First-principles data

ZrN(100) surface carrying 7.2 adsorbed chlorine atoms per nm², with no adsorbates beforehand, removal of one surface atom as ZrCl4(g), 0.84 nm² cell; rev-vdW-DF2//r2SCAN+rVV10 (remark: not checked against measurements; an upper bound); ΔE_removal at the most favorable site found, with any ligands drawn from the surface: 4.47 eV
monoclinic ZrO2 [P21/c], Ca on Zr's site next to N on O's site, charge +3, at a 3-fold site of O, C1 symmetry, atom: the defect's N, with 2 O and 2 Zr as neighbours; r2SCAN meta-GGA (remark: the structure may be metastable in r2SCAN); largest principal self-force constant with all other atoms frozen: 60.5 eV/Å²; middle eigenvalue of the on-site force-constant matrix with all other atoms held fixed: 47.9 eV/Å²; on-site force constant along the softest direction (all other atoms fixed): 10.3 eV/Å²
aqueous-phase silicon–nitrogen bond hydrolysis assisted by H3PO4 in silicon nitride modeled as the Si(NH2)3-NHSiH3 cluster, 3 further explicit waters, etchant at 1 mol/L, associative path; PBE0-D3(BJ)/SMD//B3LYP-D4 (remark: this method missed its lab check); free energy of the H-transfer transition state TS4 relative to the isolated reactants at 25 °C: -36.2 kJ/mol; G(INT4, adduct) − G(separated reactants) at 25 °C: -45.4 kJ/mol; ΔG(TS5, Si-N breaking) at 25 °C relative to separated reactants: -34.2 kJ/mol
bare W(110), ordered monolayer of the carboxylic acid C12H25NO2 (R-COOH → RCOO* + ½ H2, R = 11-aminoundecyl), 3.54 molecules per nm², 1 per cell; BEEF-vdW on rev-vdW-DF2 geometries (remark: this kind of calculation missed its lab check; such changes were mostly too negative; a carboxylate has bent over, and binds through its carbon too); work-function modification Δϕ due to the coating: -1.87 eV
α-quartz SiO2(10-10) at 7.6 vicinal silanol groups/nm², etch step (*O)3Si(OH) + HF(g) + NH3(g) → (*O)3SiF + H2O(g) + NH3(g) (HF replacing OH, with NH3 as the proton's relay), 1.31 nm² cell; RPBE//r2SCAN+rVV10 (remark: not checked against measurements); ΣE(isolated products) − ΣE(isolated reactants): -0.05 eV; reaction energy ΔE_r (free reactants to adsorbed products, desorption excluded): -0.63 eV; total desorption energy of the two gaseous products: 0.58 eV
beta-gallium sesquioxide [C2/m], Co on the Ga site (CoGa), on the Ga site with 6 O neighbours at a mean 2.00 Å, net spin 1 μB at charge +1 and 0 μB at charge 0; HSE06 hybrid DFT (remark: the spin is unsure; such barriers missed their lab check, and real ones can be far lower); classical activation energy for electron capture at charge +1, from the CC diagram: 2.14 eV; activation barrier for capture of an electron at charge +1, Marcus model: 2.35 eV
the gas-phase protolysis TiCl4 + HBr → TiBrCl3 + HCl; transition-state theory with Eckart tunneling on r2SCAN-D4//ωB97X-D3(BJ) (remark: the same calculation in ωB97M-V missed its lab check on rates); log10 of the bimolecular rate constant in cm³/(molecule·s) at 100 °C (high-pressure limit): -18.4; log10 of the bimolecular rate constant in cm³/(molecule·s) at 200 °C (high-pressure limit): -17.1; log10 of the bimolecular rate constant in cm³/(molecule·s) at 300 °C (high-pressure limit): -16.2; log10 of the bimolecular rate constant in cm³/(molecule·s) at 400 °C (high-pressure limit): -15.6
4H-carborundum, vanadium on the Si site next to an interstitial F atom, 4H polytype, charge -2, spin 1, on the hexagonal site of Si, about Cs symmetry, nucleus: Si with 1 F at 1.86 Å and 4 C at 1.88 to 1.95 Å, 3.08 Å from the atom with the most spin, mean of 2 alike; r2SCAN on HSE06 geometries (remark: the isotropic part lacks core polarization); isotropic hyperfine constant a(²⁹Si): -20.0 MHz; anisotropic ²⁹Si hyperfine constant b (A∥ = a + 2b): -1.14 MHz
Ir-site Ag in amorphous Ir45Ta55, mean over sites; r2SCAN meta-GGA (remark: not checked against measurements; a learned potential made the glass; only 2 sites gave a value; sites were chosen for an easy hop of the host's atom); dopant–vacancy pair binding energy, adjacent Ir vacancy, positive if attractive: 0.01 eV; activation barrier for a jump into an adjacent vacant Ir site: 0.71 eV
gas-phase addition Mo((CH3)3CN)2Cl2 + SiH4 → MoH(SiH3NC(CH3)3)((CH3)3CN)Cl2; ωB97X-D3(BJ); Hirshfeld partial charge on the Mo atom of the first reactant: 0.70 e; d(Si–H) of the reacting bond in the second reactant: 1.48 angstrom; Mayer bond order of the reacting Si-H bond in the second reactant: 0.96; Si Hirshfeld charge (reactant 2): 0.29 e
beta-trisilicon tetranitride, interstitial Ir atom (Ir_i), charge -2, spin 1/2, about C3h symmetry, nucleus: N with 3 Si at 1.71 to 1.78 Å, 2.98 Å from the atom with the most spin, mean of 6 alike; DD-PBE0 on HSE06 geometries (remark: this charge is never the stable one); ¹⁴N isotropic hyperfine coupling constant: 6.51 MHz; ¹⁴N anisotropic hyperfine constant b (A∥ = a + 2b): 1.75 MHz; e²Qq/h (¹⁴N): -2.18 MHz; net spin within the atom's Voronoi cell: 0.037 electrons
Pt/Hf(0001) (single adatom); transition-state theory on r2SCAN+rVV10 with PBEsol's prefactor (remark: this method missed its lab check on barriers; the program warned about an electronic state; the slab's magnetism may be an artefact); hop frequency per pathway in the easiest direction at 25 °C: 1.3e+06 s⁻¹; hop frequency per pathway in the easiest direction at 100 °C: 2.3e+07 s⁻¹; hop frequency per pathway in the easiest direction at 250 °C: 6e+08 s⁻¹; hop frequency per pathway in the easiest direction at 400 °C: 3.7e+09 s⁻¹
amorphous In-Ga-Zn oxide (In:Ga:Zn = 1:1:2), O atom (bonded to 1 In, 1 Ga and 2 Zn; 3.03 Å from the defect) at interstitial H (charge -1; as H on metal; nearest metals Ga at 1.7 Å, Zn at 1.8 Å, Zn at 2.3 Å, Ga at 2.4 Å and Ga at 3.5 Å); LAK on r2SCAN geometries (remark: such values missed their lab check; a learned potential made the glass; usually not the lowest form at this charge); nuclear quadrupole coupling constant C_Q of ¹⁷O: 3.14 MHz
arsenic vacancy near the interface between HfO2 and In-terminated InAs(001), 8.1 Å into the InAs from interface 1, the upper cation-terminated (001) face of InAs against HfO2, at a site bonded to 4 In; r2SCAN meta-GGA (remark: one site in one model; one charge is only metastable; includes a wider rearrangement of the stack; not converged with the cell's size; the same calculation in HSE06 missed its lab check); ε(-1/-3) − E_VBM, InAs: 0.84 eV; ε(-2/-3) − E_VBM, InAs: 0.77 eV
amorphous In-Ga-Zn oxide (In:Ga:Zn = 1:3:2), Zn atom (neighbours O at 1.95, 1.97 and 2.01 Å; H at 1.72 Å; nearest metal Zn at 2.89 Å; 1.7 Å from the defect) at an O vacancy holding two H (charge 0; as two H on metals; the missing O was bonded to 1 Ga and 3 Zn; nearest metals Zn at 1.7 Å, Zn at 2.0 Å, Ga at 2.3 Å, Zn at 2.9 Å and Ga at 3.2 Å); r2SCAN meta-GGA (remark: not checked against measurements; a learned potential made the glass; with the core hole its sign may differ); Zn 1s XPS binding energy shift (initial-state approximation) referenced to the mean of all Zn sites in the defect-free film: 0.57 eV; Zn 1s binding energy shift in the initial-state approximation, relative to the same atom without the defect: 0.55 eV
a-In-Zn-O (cation ratio In:Zn = 1:2), O atom (bonded to 4 Zn; 3.14 Å from the defect) at an O vacancy (charge 0; the missing O was bonded to 1 In and 2 Zn; nearest metals Zn at 1.6 Å, Zn at 1.6 Å, In at 1.9 Å, Zn at 3.3 Å and Zn at 3.4 Å); HSE06 on r2SCAN geometries (remark: such values missed their lab check; a learned potential made the glass); nuclear quadrupole coupling constant C_Q of ¹⁷O: 2.43 MHz
ditantalum silicide [I4/mcm], freestanding 1.03 nm thick membrane with (100) surface orientation, made, 10 atomic layers, both faces Si-terminated; RPBE on rescaled r2SCAN geometries (remark: this method missed its lab check on elements' work functions); electron work function: 4.43 eV
Co atom inserted into amorphous HfAl2O5, charge 0, mean over cells' lowest sites; HSE06 on r2SCAN geometries (remark: not checked against measurements; a learned potential made the glass; the glass settled further in some cells); solution energy with a gas-phase Co atom as reference: -1.21 eV
Nb4N3 [I4/mmm], Cl migration by the interstitial mechanism, on the way Cl takes a site of N and pushes that atom out, in the fastest direction, along [001]; r2SCAN + harmonic transition-state theory (remark: not checked against measurements; the small cell strains the saddle, raising its energy; a lower path may have been missed; most of the impurity would be trapped at vacancies, so a measured diffusivity would be lower); base-10 logarithm of the diffusivity D (m²/s) at 100 °C: -61.2; base-10 logarithm of the diffusivity D (m²/s) at 400 °C: -36.4; base-10 logarithm of the diffusivity D (m²/s) at 800 °C: -24.9; diffusion activation energy Q (from the slope of the Arrhenius plot at 400 °C): 4.12 eV; common logarithm of the diffusion frequency factor D₀ in m²/s at 400 °C: -5.5
non-crystalline In–Ga–Zn oxide with [In]:[Ga]:[Zn] = 3:1:2, O atom (bonded to 4 In and 1 Zn; to 3 In and 1 Zn without the defect; 2.88 Å from the defect) at an O vacancy (charge +2; the missing O was bonded to 2 In and 1 Zn; nearest metals Zn at 2.2 Å, In at 2.3 Å, In at 2.4 Å, Zn at 2.7 Å and In at 3.0 Å); LAK on r2SCAN geometries (remark: such values missed their lab check; a learned potential made the glass; includes a lasting rearrangement of the glass); nuclear quadrupole coupling constant C_Q of ¹⁷O: 2.06 MHz
gallium mononitride, Cd on the Ga site next to Ge on the Ga site (CdGa–GeGa), charge +1, spin 1/2, about C1 symmetry, nucleus: Ga with 4 N at 1.93 to 1.95 Å, 1.95 Å from the atom with the most spin, the higher in isotropic coupling's size of 2 such; DD-PBE0 on HSE06 geometries; ⁶⁹Ga quadrupolar coupling constant C_Q: 13.0 MHz; net spin within the atom's Voronoi cell: -0.005 electrons
Nb atom inserted into amorphous Ni55W45, relaxed from the largest voids, mean over sites; PBEsol on r2SCAN geometries (remark: not checked against measurements; a learned potential made the glass; other atoms move most in some hops); solution energy at the transition state of the lowest-barrier hop (bulk Nb reference): 2.77 eV
cubic scandium sesquioxide [Ia-3], Cr on the Sc site (CrSc), on the 8a site with 6 O neighbours at a mean 2.12 Å; DD-RSH-CAM (remark: a charge may not be stable; less sure for a partly filled d or f shell; the host's gap may be too wide; this method missed its lab check); charge-state transition level (-/0) referenced to the VBM: 5.40 eV; charge-state transition level (-/0) under the CBM: 1.87 eV
zinc blende Zn0.67Mg0.33O with Si on 2.08% of the cation sites and compensating vacancies on 2.08% of the cation sites, stress-free, one quasi-random Zn30Mg16SiO48 cell; GGA-PBEsol (remark: not checked against measurements); lattice parameter a: 4.550 angstrom